## amorphous InGaZnO4 (cooled at 270 K/ps), Ga atom (bonded to 6 O; 3.51 Å from the defect) at an O vacancy holding one H (charge +1; as H on metal; the missing O was bonded to 2 In and 2 Zn; nearest metals Zn at 1.8 Å, Zn at 1.8 Å, In at 2.6 Å, In at 2.7 Å and Ga at 2.8 Å)
LAK on r2SCAN geometries results
remark: such values missed their lab check; a learned potential made the glass; the sign means little, as η is near 1
gallium-71 quadrupolar coupling C_Q: 8.8 MHz